Relaxed structures from a DFT study of Ge on Si's site at the Si core of the basal 30° Shockley partial in SiC (P63mc)

They can include metastable forms and reference structures, such as a clean host or a free molecule. Learned potentials proposed many of the starting structures, and made any amorphous part.

The defect in the dipole's cell (C448GeSi447, charge +1, net moment 1 μB), relaxed in r2SCAN:
896
Lattice="19.1785 -20.1684 -0.681 18.2296 20.1684 0.7312 0 0 12.3107" pbc="T T T"
C 20.713 -0.312 0.019
Si 11.869 0.265 0.048
Si 17.146 0.311 0.036
Si 20.815 -2.201 0.139
C 15.397 -0.33 0.09
C 17.27 -17.958 0.187
Si 20.836 -17.333 0.192
C 20.887 -15.443 0.246
C 20.896 -5.354 0.245
Si 19.103 -4.73 0.232
C 19.052 -2.834 0.162
C 24.428 -2.798 0.195
Si 15.491 -2.219 0.196
Si 26.202 -2.159 0.216
C 15.553 -15.434 0.283
Si 19.115 -14.809 0.257
C 19.141 -12.914 0.289
C 24.502 -12.928 0.313
Si 15.587 -12.286 0.324
Si 20.926 -12.291 0.29
C 15.592 -10.403 0.325
C 20.932 -10.399 0.302
Si 17.369 -9.772 0.302
Si 22.713 -9.765 0.323
C 17.361 -7.879 0.286
C 22.705 -7.862 0.318
Si 15.582 -7.26 0.3
Si 20.917 -7.246 0.285
C 15.562 -5.376 0.273
Si 13.781 -4.755 0.313
Si 24.47 -4.702 0.281
C 13.742 -2.862 0.277
Si 10.25 -2.317 0.338
C 13.806 -12.902 0.364
C 10.257 -10.39 0.428
C 26.288 -10.405 0.383
Si 12.037 -9.772 0.376
Si 28.071 -9.773 0.449
C 12.033 -7.892 0.357
Si 10.253 -7.284 0.418
Si 26.283 -7.222 0.392
C 10.25 -5.413 0.422
C 26.277 -5.309 0.36
C 28.067 -7.858 0.474
Si 8.479 -4.783 0.496
Si 29.901 -4.714 0.547
C 8.487 -2.906 0.535
C 31.677 -5.357 0.593
C 29.969 -2.82 0.648
Si 4.999 -2.221 0.649
Si 8.667 0.248 0.591
C 3.22 -2.845 0.663
Si 31.767 -2.198 0.692
C 5.073 -0.327 0.747
C 31.873 -0.297 0.83
Si 3.326 0.312 0.775
Si 35.423 0.321 0.832
Si 30.154 0.371 0.901
C 3.425 2.202 0.871
Si 7.051 2.787 0.937
C 8.848 2.115 0.989
C 30.209 2.254 1.025
Si 33.745 2.848 0.957
C 7.09 4.684 0.995
Si 5.304 5.337 0.963
Si 7.112 7.857 1.039
Si 28.494 2.975 1.149
Si 10.699 5.295 1.122
Si 32.022 5.38 1.068
C 10.691 7.21 1.123
C 28.487 4.822 1.167
Si 26.708 5.426 1.246
C 26.709 7.299 1.235
Si 12.474 7.85 1.205
Si 28.488 7.909 1.174
C 12.466 9.752 1.214
Si 24.927 10.402 1.229
C 24.929 12.281 1.224
Si 12.476 12.916 1.245
C 24.995 2.259 1.327
C 12.499 4.683 1.259
C 23.182 4.755 1.328
Si 16.078 5.349 1.33
Si 21.401 5.376 1.347
C 16.054 7.245 1.284
C 21.385 7.265 1.312
Si 17.829 7.876 1.306
Si 23.153 7.9 1.287
C 17.82 9.764 1.292
C 23.15 9.777 1.267
Si 14.251 10.386 1.26
Si 19.598 10.399 1.293
C 14.255 12.288 1.279
C 19.605 12.292 1.299
Si 17.829 12.914 1.307
Si 23.159 12.91 1.27
C 17.854 14.804 1.336
C 23.175 14.792 1.3
Si 16.084 15.436 1.335
Si 21.411 15.431 1.335
C 14.342 2.189 1.425
C 19.708 2.215 1.434
Si 12.525 2.785 1.355
Si 17.917 2.837 1.431
Si 23.214 2.871 1.38
C 17.867 4.725 1.361
C 16.133 17.332 1.395
Si 17.925 17.962 1.413
C 23.352 -0.297 1.54
Si 19.806 0.321 1.542
Si 25.069 0.37 1.461
C 18.002 19.858 1.491
C 18.061 -0.322 1.58
Si 14.453 0.298 1.603
C 19.931 -17.96 1.717
Si 18.169 -17.328 1.735
C 16.394 -2.846 1.735
C 21.728 -2.823 1.701
Si 18.149 -2.211 1.69
Si 23.495 -2.186 1.699
C 12.664 -0.352 1.696
C 18.215 -15.44 1.79
Si 16.449 -14.804 1.822
Si 21.793 -14.816 1.795
C 21.818 -12.917 1.827
Si 18.253 -12.29 1.833
Si 23.606 -12.296 1.849
C 18.26 -10.402 1.84
Si 20.038 -9.769 1.838
C 14.694 -7.881 1.848
C 20.03 -7.872 1.825
Si 18.247 -7.253 1.818
C 18.225 -5.365 1.782
C 23.58 -5.336 1.821
Si 16.44 -4.739 1.794
Si 21.779 -4.721 1.778
C 27.202 -2.732 1.82
Si 12.828 -2.234 1.809
C 16.471 -12.913 1.854
Si 12.925 -12.272 1.914
C 12.927 -10.397 1.907
C 23.609 -10.398 1.868
Si 14.703 -9.77 1.867
Si 25.393 -9.765 1.913
C 25.386 -7.852 1.92
Si 12.913 -7.265 1.884
Si 23.596 -7.235 1.862
C 12.894 -5.379 1.868
Si 11.114 -4.757 1.944
Si 27.189 -4.672 1.904
Si 9.365 -9.772 1.976
C 9.363 -7.898 1.963
Si 7.59 -7.274 2.023
Si 28.966 -7.234 2.032
C 7.598 -5.4 2.045
C 28.974 -5.326 2.05
C 11.067 -2.831 1.952
Si 5.839 -4.749 2.105
Si 7.666 -2.258 2.117
Si 29.042 -2.178 2.144
Si 32.586 -4.727 2.156
C 5.877 -2.856 2.162
C 32.64 -2.827 2.226
Si 2.349 -2.209 2.213
C 7.827 -0.367 2.195
Si 34.439 -2.204 2.263
C 2.419 -0.314 2.291
Si 0.668 0.318 2.312
Si 6.026 0.287 2.276
C 29.229 -0.285 2.412
C 34.519 -0.307 2.359
Si 32.766 0.332 2.394
C 6.126 2.175 2.443
Si 4.345 2.819 2.427
Si 27.61 0.551 2.495
C 32.846 2.22 2.492
C 4.394 4.712 2.485
Si 9.781 2.726 2.62
Si 31.103 2.872 2.566
C 9.792 4.645 2.625
C 31.126 4.754 2.614
Si 8.002 5.308 2.558
C 8.008 7.22 2.583
C 27.608 2.361 2.705
Si 29.373 5.423 2.696
C 29.376 7.296 2.704
Si 9.793 7.846 2.652
C 9.788 9.753 2.678
Si 11.571 10.388 2.744
Si 25.835 2.93 2.838
C 25.826 4.794 2.804
Si 13.396 5.328 2.8
C 13.377 7.23 2.76
C 24.043 7.284 2.824
Si 15.155 7.864 2.811
Si 20.493 7.886 2.848
Si 25.817 7.908 2.78
C 15.145 9.758 2.806
C 20.487 9.771 2.83
C 25.816 9.779 2.76
Si 16.927 10.393 2.828
Si 22.262 10.404 2.811
C 11.57 12.297 2.769
C 16.933 12.29 2.841
C 22.269 12.291 2.811
Si 15.155 12.912 2.828
Si 20.497 12.915 2.838
C 11.608 2.135 2.897
C 22.356 2.23 2.939
C 15.193 4.713 2.869
C 20.528 4.736 2.898
Si 18.744 5.361 2.893
Si 24.05 5.402 2.851
C 18.722 7.255 2.852
C 15.18 14.806 2.858
C 20.518 14.801 2.869
Si 18.751 15.435 2.885
C 18.796 17.329 2.942
C 26.047 -0.255 3.022
C 17.04 2.205 2.98
Si 15.24 2.823 2.953
Si 20.573 2.849 2.959
C 15.405 -0.335 3.135
C 20.701 -0.312 3.099
Si 17.15 0.31 3.093
Si 22.442 0.337 3.058
C 19.049 -2.835 3.243
Si 20.811 -2.201 3.219
C 17.27 -17.957 3.264
Si 20.838 -17.333 3.268
C 20.888 -15.443 3.324
Si 19.115 -14.809 3.334
C 15.563 -5.376 3.348
C 20.894 -5.355 3.324
Si 19.102 -4.73 3.311
C 13.743 -2.867 3.334
C 24.445 -2.791 3.268
Si 15.491 -2.223 3.261
Si 26.231 -2.142 3.293
Si 11.793 0.255 3.297
C 15.553 -15.434 3.36
C 13.807 -12.902 3.442
C 19.141 -12.914 3.367
C 24.499 -12.925 3.39
Si 15.587 -12.286 3.4
Si 20.926 -12.291 3.367
C 15.592 -10.403 3.4
C 20.931 -10.399 3.38
Si 17.369 -9.772 3.379
Si 22.713 -9.766 3.401
C 12.033 -7.892 3.434
C 17.362 -7.88 3.362
C 22.704 -7.864 3.396
Si 15.582 -7.261 3.377
Si 20.916 -7.247 3.363
C 26.28 -5.305 3.435
Si 13.782 -4.757 3.385
Si 24.475 -4.698 3.358
C 10.257 -10.389 3.506
C 26.288 -10.406 3.461
Si 12.037 -9.772 3.452
Si 28.071 -9.774 3.527
Si 10.253 -7.285 3.486
Si 26.284 -7.22 3.468
C 10.248 -5.415 3.493
C 28.066 -7.86 3.552
Si 8.477 -4.789 3.585
Si 29.893 -4.705 3.621
C 8.475 -2.916 3.646
Si 10.229 -2.316 3.598
C 31.672 -5.35 3.67
C 3.221 -2.844 3.735
C 29.931 -2.798 3.689
Si 5.001 -2.221 3.718
Si 31.749 -2.192 3.766
C 5.083 -0.326 3.79
Si 3.33 0.312 3.832
Si 8.594 0.263 3.841
C 31.845 -0.293 3.916
Si 35.424 0.321 3.91
C 3.428 2.202 3.946
Si 30.1 0.365 4.001
Si 7.037 2.802 4.022
Si 33.744 2.848 4.035
Si 5.3 5.342 4.041
C 8.813 2.139 4.085
C 30.201 2.246 4.103
C 7.082 4.694 4.074
Si 32.022 5.38 4.146
Si 7.111 7.857 4.117
C 10.219 -0.506 4.161
Si 28.477 2.938 4.239
C 28.483 4.803 4.245
Si 10.701 5.295 4.196
C 10.692 7.21 4.199
C 12.504 4.687 4.33
Si 26.709 5.421 4.325
C 26.709 7.296 4.312
Si 12.474 7.85 4.283
Si 28.487 7.91 4.252
C 12.466 9.751 4.292
C 23.151 9.778 4.345
Si 14.25 10.387 4.338
Si 24.927 10.403 4.306
C 24.93 12.283 4.3
Si 12.473 12.919 4.323
Si 23.16 12.911 4.345
C 24.994 2.261 4.4
Si 12.538 2.795 4.427
C 17.866 4.724 4.44
C 23.182 4.755 4.405
Si 16.076 5.347 4.408
Si 21.402 5.376 4.424
C 16.053 7.244 4.362
C 21.385 7.266 4.389
Si 17.828 7.875 4.383
Si 23.153 7.9 4.365
C 17.819 9.764 4.37
Si 19.598 10.399 4.371
C 14.254 12.29 4.357
C 19.605 12.292 4.377
Si 17.829 12.914 4.385
C 17.855 14.804 4.415
C 23.175 14.793 4.373
Si 16.085 15.436 4.413
Si 21.412 15.432 4.411
Si 25.095 0.372 4.526
C 14.359 2.191 4.497
C 19.705 2.215 4.513
Si 17.914 2.835 4.51
Si 23.217 2.87 4.456
C 16.136 17.332 4.473
Si 17.927 17.963 4.491
C 23.358 -0.291 4.599
Si 19.796 0.32 4.621
C 18.002 19.858 4.57
C 18.043 -0.321 4.66
Si 14.538 0.297 4.666
C 19.934 -17.961 4.794
Si 18.17 -17.329 4.812
C 16.382 -2.843 4.813
C 21.732 -2.822 4.775
Si 18.141 -2.21 4.768
Si 23.5 -2.18 4.769
C 12.849 -0.367 4.753
C 18.216 -15.44 4.868
Si 16.449 -14.804 4.899
Si 21.79 -14.812 4.873
C 16.47 -12.912 4.931
C 21.817 -12.915 4.905
Si 18.253 -12.29 4.911
Si 23.606 -12.296 4.928
C 18.259 -10.402 4.917
C 23.609 -10.398 4.946
Si 14.708 -9.776 4.945
Si 20.038 -9.769 4.916
C 14.705 -7.893 4.925
C 20.028 -7.873 4.903
Si 18.245 -7.253 4.896
Si 23.596 -7.235 4.938
C 12.928 -5.418 4.946
C 18.221 -5.365 4.86
C 23.581 -5.338 4.896
Si 16.435 -4.738 4.873
Si 21.781 -4.72 4.855
C 27.195 -2.736 4.901
Si 12.874 -2.261 4.883
Si 12.925 -12.271 4.991
C 12.928 -10.396 4.984
Si 25.393 -9.765 4.991
C 9.366 -7.89 5.041
C 25.387 -7.851 4.997
Si 12.93 -7.285 4.962
Si 11.154 -4.836 5.019
Si 27.187 -4.668 4.983
C 11.168 -3.008 5.021
Si 9.366 -9.768 5.054
Si 7.589 -7.276 5.102
Si 28.965 -7.232 5.108
C 7.591 -5.404 5.125
C 28.973 -5.324 5.125
Si 5.829 -4.755 5.183
Si 32.585 -4.726 5.231
C 5.844 -2.869 5.242
Si 7.603 -2.25 5.199
Si 29.02 -2.154 5.217
C 32.637 -2.828 5.294
Si 2.357 -2.209 5.29
Si 34.437 -2.203 5.336
C 7.615 -0.357 5.295
C 2.438 -0.313 5.367
C 34.521 -0.307 5.431
Si 0.676 0.317 5.389
Si 5.929 0.303 5.367
C 29.155 -0.261 5.501
Si 32.771 0.332 5.462
C 6.101 2.188 5.524
Si 4.334 2.831 5.508
C 32.847 2.221 5.567
Si 31.1 2.869 5.639
C 4.388 4.72 5.564
Si 8.003 5.308 5.635
Si 9.8 2.74 5.687
C 9.798 4.652 5.702
C 31.126 4.753 5.689
C 8.009 7.22 5.661
Si 9.794 7.845 5.729
C 27.589 2.372 5.781
Si 29.373 5.424 5.766
C 13.375 7.227 5.839
C 29.377 7.297 5.778
C 9.788 9.752 5.755
C 25.817 9.781 5.837
Si 11.57 10.388 5.821
C 11.57 12.298 5.847
C 10.245 -0.515 5.9
Si 25.834 2.933 5.909
C 25.821 4.799 5.883
Si 13.394 5.324 5.881
Si 24.049 5.404 5.928
C 18.723 7.255 5.929
C 24.043 7.285 5.902
Si 15.155 7.864 5.889
Si 20.494 7.886 5.926
Si 25.817 7.908 5.857
C 15.145 9.757 5.883
C 20.488 9.771 5.908
Si 16.927 10.393 5.906
Si 22.263 10.405 5.888
C 16.933 12.29 5.918
C 22.27 12.292 5.889
Si 15.155 12.912 5.905
Si 20.497 12.916 5.916
C 15.18 14.806 5.935
C 20.52 14.802 5.946
C 11.639 2.154 5.957
C 22.36 2.229 6.016
Si 15.236 2.822 6.034
Si 20.576 2.848 6.037
C 15.191 4.712 5.95
C 20.529 4.735 5.975
Si 18.746 5.361 5.97
Si 18.753 15.436 5.963
C 18.801 17.331 6.019
C 25.948 -0.287 6.063
Si 22.452 0.335 6.126
Si 27.587 0.554 6.14
C 17.037 2.205 6.062
C 15.397 -0.33 6.246
C 20.707 -0.313 6.174
Si 11.869 0.265 6.204
Si 17.146 0.311 6.192
C 17.27 -17.957 6.341
Si 20.836 -17.333 6.347
C 19.05 -2.835 6.317
C 24.429 -2.803 6.345
Si 20.813 -2.202 6.293
C 15.552 -15.434 6.437
C 20.887 -15.443 6.402
Si 19.115 -14.809 6.412
C 19.14 -12.914 6.445
Si 20.926 -12.291 6.446
C 17.362 -7.879 6.441
Si 20.917 -7.247 6.44
C 15.562 -5.376 6.429
C 20.895 -5.355 6.4
Si 19.103 -4.73 6.387
Si 24.47 -4.703 6.435
C 13.742 -2.862 6.433
Si 15.491 -2.219 6.351
Si 26.205 -2.146 6.358
C 13.806 -12.901 6.519
C 24.501 -12.928 6.468
Si 15.586 -12.286 6.479
C 15.592 -10.403 6.48
C 20.931 -10.399 6.458
C 26.288 -10.407 6.538
Si 12.037 -9.772 6.532
Si 17.369 -9.772 6.458
Si 22.713 -9.766 6.478
C 12.033 -7.892 6.513
C 22.704 -7.864 6.473
Si 15.582 -7.26 6.455
Si 26.283 -7.219 6.546
C 26.279 -5.304 6.513
Si 13.781 -4.755 6.468
Si 10.25 -2.317 6.493
C 10.257 -10.39 6.583
Si 28.071 -9.774 6.604
C 28.066 -7.86 6.628
Si 10.253 -7.284 6.574
C 10.25 -5.413 6.577
C 31.674 -5.352 6.746
Si 8.479 -4.783 6.651
Si 29.896 -4.705 6.691
C 8.487 -2.906 6.691
C 29.939 -2.803 6.743
Si 8.667 0.248 6.747
C 3.22 -2.844 6.819
Si 4.999 -2.221 6.804
Si 31.757 -2.195 6.836
C 5.073 -0.327 6.902
Si 3.325 0.312 6.93
C 31.878 -0.298 6.983
Si 35.422 0.321 6.985
C 3.425 2.202 7.026
Si 30.145 0.347 7.057
C 8.848 2.115 7.144
Si 7.051 2.787 7.092
Si 33.743 2.847 7.111
Si 5.304 5.337 7.118
C 30.202 2.244 7.177
C 7.09 4.684 7.15
Si 32.021 5.38 7.222
Si 7.112 7.857 7.194
Si 28.483 2.975 7.3
C 28.49 4.827 7.32
Si 10.699 5.295 7.277
C 10.691 7.21 7.278
Si 28.488 7.908 7.329
C 12.499 4.683 7.415
Si 26.71 5.425 7.4
C 16.054 7.245 7.439
C 26.709 7.299 7.39
Si 12.474 7.85 7.361
Si 23.153 7.899 7.443
C 12.466 9.752 7.37
C 17.82 9.764 7.447
C 23.15 9.777 7.423
Si 14.25 10.387 7.416
Si 19.598 10.399 7.448
Si 24.927 10.402 7.385
C 14.254 12.289 7.435
C 24.93 12.281 7.379
Si 12.474 12.919 7.4
Si 23.159 12.91 7.425
C 25 2.252 7.48
Si 12.525 2.785 7.511
Si 23.221 2.867 7.535
C 17.867 4.725 7.517
C 23.183 4.753 7.483
Si 16.078 5.349 7.485
Si 21.403 5.374 7.502
C 21.385 7.265 7.467
Si 17.829 7.876 7.461
C 19.605 12.292 7.454
Si 17.83 12.914 7.462
C 17.854 14.804 7.491
C 23.175 14.792 7.455
Si 16.084 15.436 7.489
Si 21.411 15.431 7.491
C 16.135 17.333 7.547
Si 25.07 0.354 7.607
C 14.342 2.189 7.581
C 19.709 2.215 7.59
Si 17.918 2.837 7.587
Si 17.926 17.963 7.567
C 18.001 19.858 7.645
C 18.062 -0.322 7.737
C 23.344 -0.299 7.693
Si 19.808 0.32 7.699
Si 18.149 -2.211 7.845
Si 23.492 -2.187 7.847
Si 14.453 0.298 7.759
C 19.93 -17.96 7.872
Si 18.168 -17.329 7.89
C 18.215 -15.44 7.946
C 18.225 -5.365 7.938
Si 21.778 -4.722 7.932
C 16.394 -2.846 7.89
C 21.726 -2.825 7.853
C 12.664 -0.352 7.852
Si 16.448 -14.804 7.976
Si 21.793 -14.816 7.95
C 16.471 -12.913 8.009
C 21.818 -12.917 7.982
Si 18.253 -12.29 7.989
Si 23.606 -12.296 8.005
C 18.259 -10.402 7.995
C 23.609 -10.399 8.023
Si 14.703 -9.77 8.022
Si 20.038 -9.769 7.994
C 14.694 -7.88 8.003
C 20.03 -7.873 7.981
Si 12.913 -7.265 8.039
Si 18.247 -7.253 7.973
Si 23.595 -7.236 8.016
C 12.894 -5.379 8.024
C 23.579 -5.338 7.975
Si 16.44 -4.739 7.95
C 27.205 -2.725 7.972
Si 12.828 -2.234 7.964
Si 12.925 -12.272 8.069
C 12.928 -10.397 8.062
Si 9.365 -9.772 8.131
Si 25.393 -9.766 8.067
C 9.363 -7.898 8.118
C 25.386 -7.853 8.073
Si 11.114 -4.757 8.1
Si 27.19 -4.665 8.057
C 11.068 -2.831 8.107
Si 7.59 -7.274 8.178
Si 28.966 -7.233 8.184
C 7.598 -5.4 8.201
C 28.974 -5.327 8.197
Si 5.839 -4.749 8.26
Si 32.586 -4.728 8.308
C 5.877 -2.856 8.318
Si 7.666 -2.258 8.272
Si 29.054 -2.167 8.277
C 32.642 -2.828 8.37
Si 2.349 -2.209 8.368
Si 34.439 -2.204 8.413
C 7.827 -0.367 8.35
C 2.419 -0.314 8.446
Si 6.026 0.287 8.431
C 34.522 -0.307 8.513
Si 0.667 0.318 8.467
Si 32.769 0.33 8.546
Si 27.637 0.548 8.513
C 29.274 -0.295 8.602
C 6.125 2.174 8.599
C 32.847 2.22 8.645
Si 4.344 2.819 8.583
C 4.394 4.712 8.641
Si 31.102 2.872 8.712
Si 8.002 5.308 8.713
C 8.008 7.22 8.739
Si 9.781 2.726 8.775
C 9.792 4.645 8.78
C 31.127 4.755 8.766
Si 29.373 5.424 8.849
Si 9.793 7.846 8.807
C 9.788 9.753 8.833
C 27.621 2.367 8.866
C 13.377 7.23 8.915
C 29.377 7.297 8.86
Si 25.817 7.907 8.935
C 25.816 9.778 8.916
Si 11.571 10.388 8.899
C 11.57 12.297 8.924
Si 25.852 2.923 8.986
C 15.193 4.713 9.025
C 25.828 4.792 8.958
Si 13.396 5.328 8.955
Si 18.745 5.361 9.048
Si 24.053 5.4 9.005
C 18.723 7.254 9.007
C 24.044 7.283 8.979
Si 15.156 7.864 8.966
Si 20.494 7.885 9.003
C 15.146 9.757 8.961
C 20.487 9.77 8.986
Si 16.927 10.393 8.984
Si 22.263 10.404 8.966
C 16.934 12.29 8.996
C 22.269 12.291 8.967
Si 15.155 12.912 8.983
Si 20.497 12.915 8.994
C 15.181 14.805 9.013
C 20.518 14.801 9.024
Si 18.751 15.435 9.04
C 11.608 2.135 9.053
C 17.04 2.205 9.135
C 22.36 2.229 9.095
Si 15.24 2.823 9.108
Si 20.576 2.848 9.115
C 20.529 4.735 9.053
C 18.796 17.329 9.097
C 26.059 -0.25 9.166
Si 17.151 0.31 9.249
Si 22.451 0.336 9.213
C 15.406 -0.335 9.29
C 20.707 -0.312 9.259
C 17.27 -17.958 9.42
Si 20.837 -17.334 9.423
C 19.05 -2.834 9.399
C 24.438 -2.792 9.416
Si 15.492 -2.223 9.416
Si 20.813 -2.202 9.373
Si 26.218 -2.131 9.43
C 15.553 -15.434 9.515
C 20.888 -15.443 9.479
Si 19.115 -14.809 9.49
C 19.141 -12.914 9.522
C 24.499 -12.925 9.546
Si 20.926 -12.291 9.523
C 20.931 -10.399 9.535
Si 17.37 -9.772 9.535
C 17.362 -7.879 9.517
Si 15.582 -7.261 9.533
Si 20.917 -7.247 9.519
C 15.563 -5.376 9.503
C 20.895 -5.355 9.479
Si 13.783 -4.757 9.541
Si 19.103 -4.73 9.466
Si 24.474 -4.698 9.51
C 13.743 -2.867 9.49
Si 11.793 0.255 9.452
C 13.807 -12.902 9.597
Si 15.587 -12.286 9.555
C 15.593 -10.403 9.555
C 26.288 -10.406 9.616
Si 12.037 -9.772 9.608
Si 22.713 -9.766 9.556
C 12.033 -7.892 9.59
C 22.705 -7.864 9.551
Si 10.253 -7.285 9.642
Si 26.283 -7.222 9.62
C 10.248 -5.415 9.648
C 26.278 -5.31 9.585
C 10.257 -10.389 9.662
Si 28.071 -9.773 9.682
C 28.067 -7.858 9.706
Si 8.477 -4.789 9.74
C 31.678 -5.359 9.824
Si 29.901 -4.72 9.765
C 8.475 -2.916 9.801
C 29.966 -2.83 9.785
Si 10.229 -2.316 9.754
C 3.221 -2.844 9.89
Si 5 -2.221 9.873
Si 31.761 -2.194 9.912
C 5.082 -0.326 9.946
Si 3.329 0.312 9.987
Si 8.594 0.263 9.996
C 31.865 -0.296 10.078
Si 35.425 0.32 10.065
Si 30.127 0.371 10.133
C 3.427 2.201 10.101
C 8.813 2.139 10.241
Si 7.037 2.802 10.177
Si 33.744 2.848 10.188
C 7.082 4.695 10.229
Si 5.3 5.342 10.196
C 10.219 -0.506 10.316
C 30.214 2.252 10.256
Si 32.022 5.38 10.299
Si 7.112 7.857 10.272
Si 28.489 2.94 10.377
C 28.487 4.805 10.403
Si 10.701 5.295 10.351
C 10.692 7.21 10.354
Si 12.474 7.85 10.438
Si 28.487 7.91 10.408
C 12.466 9.751 10.448
C 12.504 4.687 10.486
Si 26.711 5.421 10.477
C 16.053 7.244 10.517
C 21.385 7.265 10.545
C 26.71 7.296 10.468
Si 17.828 7.875 10.539
Si 23.153 7.9 10.519
C 17.819 9.764 10.525
C 23.151 9.777 10.5
Si 14.251 10.386 10.493
Si 19.598 10.399 10.526
Si 24.927 10.403 10.461
C 14.256 12.287 10.512
C 19.605 12.292 10.532
C 24.93 12.283 10.456
Si 12.476 12.915 10.477
Si 17.83 12.914 10.54
Si 23.16 12.911 10.501
C 23.175 14.793 10.528
C 25.003 2.265 10.556
Si 12.538 2.795 10.582
Si 23.221 2.87 10.61
C 17.866 4.724 10.595
C 23.184 4.754 10.56
Si 16.076 5.347 10.563
Si 21.403 5.375 10.579
C 17.854 14.804 10.57
Si 16.084 15.435 10.568
Si 21.411 15.432 10.566
C 16.134 17.332 10.627
Si 17.925 17.962 10.646
Si 25.117 0.381 10.666
C 14.359 2.191 10.652
C 19.706 2.214 10.668
Si 17.915 2.835 10.665
C 18.002 19.858 10.726
C 18.045 -0.321 10.816
C 23.379 -0.291 10.764
Si 14.537 0.297 10.821
Si 19.798 0.32 10.778
C 19.934 -17.961 10.949
C 21.734 -2.82 10.93
Si 18.142 -2.21 10.923
Si 23.504 -2.181 10.923
C 12.848 -0.367 10.908
Si 18.17 -17.33 10.968
C 18.216 -15.44 11.024
Si 21.79 -14.812 11.029
C 18.222 -5.364 11.016
Si 16.435 -4.738 11.028
Si 21.782 -4.719 11.01
C 16.383 -2.843 10.969
C 27.128 -2.757 11.043
Si 12.874 -2.261 11.038
Si 16.449 -14.804 11.055
C 16.47 -12.912 11.087
C 21.817 -12.915 11.06
Si 12.926 -12.271 11.146
Si 18.253 -12.29 11.066
Si 23.606 -12.296 11.083
C 12.928 -10.396 11.14
C 18.259 -10.402 11.073
C 23.609 -10.398 11.102
Si 14.708 -9.776 11.1
Si 20.038 -9.769 11.071
Si 25.393 -9.765 11.146
C 14.705 -7.893 11.081
C 20.029 -7.872 11.059
Si 12.93 -7.285 11.117
Si 18.245 -7.253 11.051
Si 23.597 -7.235 11.093
C 12.928 -5.418 11.101
C 23.582 -5.336 11.051
Si 27.175 -4.679 11.133
Si 9.366 -9.768 11.209
C 9.365 -7.89 11.196
C 25.387 -7.851 11.151
Si 11.154 -4.836 11.174
C 11.168 -3.008 11.176
Si 7.589 -7.276 11.257
Si 28.966 -7.229 11.264
C 7.591 -5.404 11.281
C 28.973 -5.315 11.279
Si 5.829 -4.755 11.338
Si 32.585 -4.73 11.386
C 5.844 -2.869 11.397
Si 7.603 -2.25 11.354
Si 2.356 -2.209 11.446
Ge 29.016 -2.162 11.364
C 32.635 -2.83 11.451
Si 34.437 -2.204 11.492
C 7.615 -0.357 11.45
C 2.438 -0.314 11.522
Si 0.676 0.317 11.545
Si 5.929 0.303 11.522
C 34.526 -0.308 11.591
Si 32.778 0.331 11.618
C 29.179 -0.202 11.652
C 6.101 2.188 11.679
C 32.851 2.22 11.724
Si 4.334 2.831 11.663
C 4.388 4.72 11.719
Si 9.8 2.74 11.842
Si 31.108 2.874 11.79
C 31.128 4.756 11.846
Si 8.003 5.309 11.79
C 8.009 7.221 11.817
C 27.592 2.374 11.944
C 9.798 4.652 11.857
Si 29.375 5.425 11.921
C 29.377 7.297 11.936
Si 9.794 7.846 11.885
C 9.788 9.753 11.911
C 25.823 4.8 12.039
Si 13.394 5.324 12.036
C 13.375 7.227 11.994
Si 15.155 7.863 12.044
Si 25.817 7.908 12.012
C 15.145 9.756 12.039
C 25.817 9.78 11.993
Si 11.57 10.388 11.977
Si 22.263 10.405 12.043
C 11.57 12.298 12.002
C 22.27 12.293 12.044
C 10.245 -0.515 12.055
C 11.639 2.154 12.112
Si 25.828 2.94 12.067
C 15.191 4.712 12.105
C 20.53 4.736 12.13
Si 18.746 5.361 12.126
Si 24.048 5.405 12.083
C 18.723 7.255 12.084
C 24.043 7.286 12.057
Si 20.494 7.886 12.081
C 20.488 9.771 12.063
Si 16.927 10.392 12.061
C 16.934 12.289 12.074
Si 15.155 12.911 12.061
Si 20.497 12.916 12.071
C 15.18 14.805 12.091
C 20.519 14.802 12.101
Si 18.752 15.435 12.118
Si 27.609 0.57 12.167
C 17.037 2.206 12.217
C 22.362 2.23 12.17
Si 15.236 2.822 12.189
Si 20.576 2.848 12.191
C 18.799 17.33 12.175
C 25.992 -0.277 12.255
Si 22.458 0.337 12.283
